formula  space group  method  result
Mn9Ca2O13  P-1  r2SCAN+U  mean Bader atomic volume of calcium 11.3 Å³; mean Bader atomic volume of manganese 9.1 Å³; mean Bader atomic volume of oxygen 12.6 Å³
CaBaAsH  P6_3mc  r2SCAN+rVV10  mean Bader charge on barium atoms 1.36 e; mean Bader charge on calcium atoms 1.41 e; mean Bader charge on arsenic atoms -2.00 e; mean Bader charge on hydrogen atoms -0.77 e